Computed values

- Zr3Ti3CoAs2 (zirconium titanium cobalt arsenide) (space group P-62m): DFT (r2SCAN) average Bader charge of Zr 1.14 e, average Bader charge of Ti 0.95 e, average Bader charge of Co -2.41 e, average Bader charge of As -1.95 e
- intermetallic SrPd4GaSn2 (space group R-3m): DFT (r2SCAN) average Bader charge of Sr 1.42 e, average Bader charge of Pd -0.69 e, average Bader charge of Ga 0.64 e, average Bader charge of Sn 0.35 e
- K2Mg3S4 (potassium magnesium sulfide) (space group P2/c): r²SCAN+rVV10 average Bader charge of K 0.84 e, average Bader charge of Mg 1.66 e, average Bader charge of S -1.67 e
- Nb2Ru5B2Sb (space group P4/mbm): DFT (r2SCAN) average Bader charge of Nb 1.34 e, average Bader charge of Ru -0.51 e, average Bader charge of B -0.25 e, average Bader charge of Sb 0.39 e
- VFeB3 (vanadium iron boride) (space group Cmcm): DFT (r2SCAN) average Bader charge of V 1.32 e, average Bader charge of Fe 0.47 e, average Bader charge of B -0.60 e
- Sc4ZrAl (space group Cmmm): DFT (r2SCAN) average Bader charge of Sc 0.67 e, average Bader charge of Zr -0.80 e, average Bader charge of Al -1.88 e
- intermetallic Ca2LaSn (space group P4/mmm): DFT (r2SCAN) average Bader charge of Ca 1.11 e, average Bader charge of La 0.47 e, average Bader charge of Sn -2.40 e
- intermetallic YPd2Sn2 (space group I4/mmm): DFT (r2SCAN) average Bader charge of Y 1.75 e, average Bader charge of Pd -0.79 e, average Bader charge of Sn -0.08 e
- FeCo5Zn2B2 (iron cobalt zinc boride) (space group P4/mbm): DFT (r2SCAN) average Bader charge of Fe 0.24 e, average Bader charge of Co -0.09 e, average Bader charge of Zn 0.49 e, average Bader charge of B -0.38 e
- Sr2IrP (strontium iridium phosphide) (space group Amm2): r²SCAN+rVV10 average Bader charge of Sr 1.31 e, average Bader charge of Ir -1.47 e, average Bader charge of P -1.16 e
- C13H12ClN3O3S (space group P-1): r²SCAN+rVV10 average Bader charge of C 0.25 e, average Bader charge of H 0.16 e, average Bader charge of O -1.34 e, average Bader charge of N -1.36 e, average Bader charge of S 3.14 e, average Bader charge of Cl -0.24 e
- intermetallic Y2CuGa3 (space group Fmmm): DFT (r2SCAN) average Bader charge of Y 1.65 e, average Bader charge of Cu -0.74 e, average Bader charge of Ga -0.85 e